{"compound": "NbW2Ge2Si4", "space_group": "Fmm2, #42", "system": "Hf atom occupying a Nb lattice site (HfNb), 1 in 4", "method": "HISS", "D(E) averaged from about 0.4 eV below to about 0.4 eV above E_F [states/eV per atom]": 0.162}
{"compound": "In2SiS2Se", "space_group": "P-1, #2", "system": "2D form, 2 layers", "method": "SCAN", "E_vac − E_CBM [eV]": 2.98}
{"compound": "MgZn4S3Te2", "space_group": "R3m", "system": "B substituting for Zn (site 4 of 4), 6.25% B", "method": "r2SCAN", "a-axis length [Å]": 4.099, "lattice constant c [Å]": 49.40, "doped-site bond distance d_avg, averaged over the 4 nearest neighbours [Å]": 1.978, "ΔV_atom/V_atom [%]": 0.749}
{"compound": "BaAgSeF(100) surface", "space_group": "P4/nmm, #129", "system": "8.6 Å film", "method": "HSE06", "average distance from each atom to its closest neighbor [Å]": 2.590, "film thickness (nucleus to nucleus) [Å]": 6.673, "separation of the closest pair of atoms [Å]": 2.518}
{"compound": "CaPb4S5(010) surface", "space_group": "Immm, #71", "system": "8.8 Å film", "method": "LDA", "E_vac − E_CBM [eV]": 3.63}
{"compound": "ordered PbTe0.25Se0.75", "space_group": "C2/m, #12", "method": "r2SCAN", "heat of formation [eV/atom]": -0.56}
{"compound": "Fe5Co3B8", "space_group": "Pm", "system": "neutral B vacancy (site 6 of 8), 32-atom cell", "method": "HSE06", "D(E) averaged from about 0.4 eV below to about 0.4 eV above E_F [states/eV per atom]": 0.232, "degree of spin polarisation around E_F [%]": -11.59, "total magnetization of the cell [μB]": 30.1, "largest local spin magnetic moment μ_spin [μB]": 2.769}
{"compound": "Ca3Hg2P4", "space_group": "C2/m, #12", "method": "PET-OMAD-S (machine-learned potential)", "bulk modulus K [GPa]": 56}